formula, symmetry, theory, magnetization [T], spin polarization of the density of states at the Fermi level [%]
Ca₃WN₃, #176, r²SCAN, 0.092, 78